Simulation summary

Zn$_4$RbAsP$_2$ in P4/mmm, tetragonal / HSE06 / formation energy per atom: -0.38 eV atom⁻¹